compound; method; remark; result
BaZnO2 (10-10)/Rb2PtCl6 (111) interface; r2SCAN+rVV10 with HSE06 band edges; -; "valence band offset Ev(BaZnO2) − Ev(Rb2PtCl6) 1.39 eV; conduction band offset Ec(BaZnO2) − Ec(Rb2PtCl6) 2.36 eV"
Fm-3m LiCl(100) on P63mc ZnO(10-10); r2SCAN+rVV10 with HSE06 band edges; -; "valence band offset Ev(LiCl) − Ev(ZnO) -1.09 eV; conduction band offset Ec(LiCl) − Ec(ZnO) 4.29 eV"
SnS2 (0001)/Si (111) interface; r2SCAN+rVV10 with HSE06 band edges; -; "valence band offset Ev(SnS2) − Ev(Si) -1.11 eV; conduction band offset Ec(SnS2) − Ec(Si) 0.0600 eV"
BaSrTi2O6 (110) [perovskite (100)]/InP (110) interface; r2SCAN+rVV10 with HSE06 band edges; -; "valence band offset Ev(BaSrTi2O6) − Ev(InP) -1.86 eV; conduction band offset Ec(BaSrTi2O6) − Ec(InP) 0.0620 eV"
PbTe (111)/BaSiO3 (001) interface; r2SCAN+rVV10 with HSE06 band edges; -; "valence band offset Ev(PbTe) − Ev(BaSiO3) 2.87 eV; conduction band offset Ec(PbTe) − Ec(BaSiO3) -3.21 eV"
ε-GaSe (0001)/CoF2 (100) interface; r2SCAN+rVV10 with HSE06 band edges; -; "valence band offset Ev(GaSe) − Ev(CoF2) 2.44 eV; conduction band offset Ec(GaSe) − Ec(CoF2) -0.746 eV"
cubic PbTiO3 (110)/rhombohedral BaTiO3 (11-20) interface; r2SCAN+rVV10 with HSE06 band edges; -; "valence band offset Ev(PbTiO3) − Ev(BaTiO3) 0.763 eV; conduction band offset Ec(PbTiO3) − Ec(BaTiO3) -0.196 eV"
SnS (100)/Ba2PCl (0001) interface; r2SCAN+rVV10 with HSE06 band edges; -; "valence band offset Ev(SnS) − Ev(Ba2PCl) -0.481 eV; conduction band offset Ec(SnS) − Ec(Ba2PCl) -1.07 eV"
triclinic HfZrO4 (101) [baddeleyite (-101)]/NaBr (100) interface; r2SCAN+rVV10 with HSE06 band edges; -; "valence band offset Ev(HfZrO4) − Ev(NaBr) -0.166 eV; conduction band offset Ec(HfZrO4) − Ec(NaBr) -0.136 eV"
RbCl (100)/La2SiO5 (010) interface; r2SCAN+rVV10 with HSE06 band edges; -; "valence band offset Ev(RbCl) − Ev(La2SiO5) -1.17 eV; conduction band offset Ec(RbCl) − Ec(La2SiO5) -1.12 eV"
P4/nmm LaOF(001) on Pn-3m Cu2O(110), fit 2; r2SCAN+rVV10 with HSE06 band edges; -; "valence band offset Ev(LaOF) − Ev(Cu2O) -2.40 eV; conduction band offset Ec(LaOF) − Ec(Cu2O) 2.04 eV"
CaNb2O6 (110)/CaHBr (001) interface; r2SCAN+rVV10 with HSE06 band edges; -; "valence band offset Ev(CaNb2O6) − Ev(CaHBr) -1.25 eV; conduction band offset Ec(CaNb2O6) − Ec(CaHBr) -1.12 eV"
P-3m1 CaMg2N2(0001) on C2/c Nb2O5(001); r2SCAN+rVV10 with HSE06 band edges; -; "valence band offset Ev(CaMg2N2) − Ev(Nb2O5) 2.71 eV; conduction band offset Ec(CaMg2N2) − Ec(Nb2O5) 1.91 eV"
Cu3NbSe4 (100)/SrTiO3 (100) interface; r2SCAN+rVV10 with HSE06 band edges; -; "valence band offset Ev(Cu3NbSe4) − Ev(SrTiO3) 1.22 eV; conduction band offset Ec(Cu3NbSe4) − Ec(SrTiO3) 0.0292 eV"
RbCaF3 (100)/SnSb2Te4 (0001) interface; r2SCAN+rVV10 with HSE06 band edges; -; "valence band offset Ev(RbCaF3) − Ev(SnSb2Te4) -3.59 eV; conduction band offset Ec(RbCaF3) − Ec(SnSb2Te4) 4.91 eV"
Fm-3m LiH(100) on Fd-3m Ge(111), fit 3; r2SCAN+rVV10 with HSE06 band edges; -; "valence band offset Ev(LiH) − Ev(Ge) -1.71 eV; conduction band offset Ec(LiH) − Ec(Ge) 1.59 eV"
Ag2SeO4 (001)/Mg3Nb6O11 (0001) interface; r2SCAN+rVV10 with HSE06 band edges; -; "valence band offset Ev(Ag2SeO4) − Ev(Mg3Nb6O11) -1.40 eV; conduction band offset Ec(Ag2SeO4) − Ec(Mg3Nb6O11) -0.548 eV"
HfSe3 (001)/MnTiO3 (10-14) interface; r2SCAN+rVV10 with HSE06 band edges; -; "valence band offset Ev(HfSe3) − Ev(MnTiO3) 0.319 eV; conduction band offset Ec(HfSe3) − Ec(MnTiO3) -2.21 eV"
P-421m BaS3(101) on I4/mcm AgAuF4(112); r2SCAN+rVV10 with HSE06 band edges; -; "valence band offset Ev(BaS3) − Ev(AgAuF4) 0.952 eV; conduction band offset Ec(BaS3) − Ec(AgAuF4) 1.10 eV"
RbHoS2 (10-14)/Ca2SiO4 (010) interface; r2SCAN+rVV10 with HSE06 band edges; 4f levels left out; "valence band offset Ev(RbHoS2) − Ev(Ca2SiO4) 1.80 eV; conduction band offset Ec(RbHoS2) − Ec(Ca2SiO4) -0.973 eV"
P42/mnm TiO2(110) on Pnnm PtO2(100), fit 2; r2SCAN+rVV10 with HSE06 band edges; -; "valence band offset Ev(TiO2) − Ev(PtO2) -0.792 eV; conduction band offset Ec(TiO2) − Ec(PtO2) 0.469 eV"
Ba2TiO4 (010)/hexagonal MoTe2 (0001) interface; r2SCAN+rVV10 with HSE06 band edges; -; "valence band offset Ev(Ba2TiO4) − Ev(MoTe2) -0.876 eV; conduction band offset Ec(Ba2TiO4) − Ec(MoTe2) 3.68 eV"
Pa-3 MgSe2(100) on Fd-3m Si(111); r2SCAN+rVV10 with HSE06 band edges; -; "valence band offset Ev(MgSe2) − Ev(Si) -1.32 eV; conduction band offset Ec(MgSe2) − Ec(Si) 0.230 eV"
SrTe (100)/TiNb3O6 (11-20) interface; r2SCAN+rVV10 with HSE06 band edges; -; "valence band offset Ev(SrTe) − Ev(TiNb3O6) 0.649 eV; conduction band offset Ec(SrTe) − Ec(TiNb3O6) 1.50 eV"
ZnSe (110)/HgF2 (110) interface; r2SCAN+rVV10 with HSE06 band edges; -; "valence band offset Ev(ZnSe) − Ev(HgF2) 2.26 eV; conduction band offset Ec(ZnSe) − Ec(HgF2) 2.11 eV"
Sr3P4 (100)/LaLuO3 (100) interface; r2SCAN+rVV10 with HSE06 band edges; -; "valence band offset Ev(Sr3P4) − Ev(LaLuO3) 3.18 eV; conduction band offset Ec(Sr3P4) − Ec(LaLuO3) -1.88 eV"
ZnSe (110)/RbHoO2 (10-11) interface; r2SCAN+rVV10 with HSE06 band edges; 4f levels left out; "valence band offset Ev(ZnSe) − Ev(RbHoO2) 0.693 eV; conduction band offset Ec(ZnSe) − Ec(RbHoO2) -2.03 eV"
Sr2SnS4 (010)/Ba3SiO5 (112) interface, coincidence cell 2; r2SCAN+rVV10 with HSE06 band edges; -; "valence band offset Ev(Sr2SnS4) − Ev(Ba3SiO5) -0.387 eV; conduction band offset Ec(Sr2SnS4) − Ec(Ba3SiO5) -1.74 eV"
Ge4As2Te7 (0001)/InP (111)B interface; r2SCAN+rVV10 with HSE06 band edges; -; valence band offset Ev(Ge4As2Te7) − Ev(InP) 0.221 eV
CaWO4 (001)/Cu2ZnSnS4 (001) interface, coincidence cell 2; r2SCAN+rVV10 with HSE06 band edges; -; "valence band offset Ev(CaWO4) − Ev(Cu2ZnSnS4) -3.58 eV; conduction band offset Ec(CaWO4) − Ec(Cu2ZnSnS4) 0.671 eV"
I4/mmm Cs2HgO2(001) on P4mm BaTiO3(100); r2SCAN+rVV10 with HSE06 band edges; -; "valence band offset Ev(Cs2HgO2) − Ev(BaTiO3) 1.20 eV; conduction band offset Ec(Cs2HgO2) − Ec(BaTiO3) 1.32 eV"
CuGaSe2 (101)/LaVO4 (011) interface; r2SCAN+rVV10 with HSE06 band edges; -; "valence band offset Ev(CuGaSe2) − Ev(LaVO4) 3.47 eV; conduction band offset Ec(CuGaSe2) − Ec(LaVO4) -0.280 eV"